{"formula": "Y3InP", "sg": "#62", "xc": "r2SCAN+rVV10", "bulk modulus [GPa]": 64}
{"formula": "turquoise (CuAl6(PO4)4(OH)8·4H2O)", "xc": "DFT (r2SCAN)", "volume [Å³/atom]": 8}
{"formula": "MgTaFe4", "sg": "#216", "xc": "DFT (r2SCAN)", "field gradient Vzz (Mg) [×10²¹ V/m²]": 0.00, "field gradient Vzz (Ta) [×10²¹ V/m²]": 0.00, "field gradient Vzz (Fe) [×10²¹ V/m²]": -7.41, "field gradient's asymmetry (Fe)": 0.00}
{"formula": "LaCu2", "sg": "P6/mmm", "xc": "DFT (r2SCAN)", "shear modulus [GPa]": 17.2, "Young's modulus [GPa]": 47.7, "Poisson ratio": 0.39, "density [g/cm³]": 7.13, "hydrostatic bulk modulus [GPa]": 70.1, "universal anisotropy index": 0.34}
{"formula": "SrAl2Sb2", "sg": "R-3m", "xc": "r2SCAN+rVV10", "electrons per atom (filled shells, Al 3p)": 2.0, "electrons per atom (filled shells, Sb 5s)": 1.5, "band centre from the valence band top (filled shells, Sb 5s) [eV]": -10.31, "electrons per atom (filled shells, Sb 5p)": 4.1, "band centre from the valence band top (filled shells, Sb 5p) [eV]": -3.33}
{"formula": "Ni3GeS", "sg": "#26", "xc": "DFT (r2SCAN)", "interband ε2 (0.5 eV)": 56, "interband ε2 (0.75 eV)": 43, "interband ε2 (1 eV)": 37, "interband ε2 (1.25 eV)": 27, "interband ε2 (1.5 eV)": 26, "interband ε2 (2 eV)": 19}
{"formula": "VZn2In", "sg": "P4/mmm", "xc": "DFT (r2SCAN)", "resistivity times mean free path along worst axis [×10⁻¹⁶ Ω m²]": 26.8}
{"formula": "NbNi15Sn4", "sg": "#123", "xc": "DFT (r2SCAN)", "electrons per atom (filled shells, Sn 5p)": 3.0, "band centre from the Fermi level (filled shells, Sn 5p) [eV]": -4.70}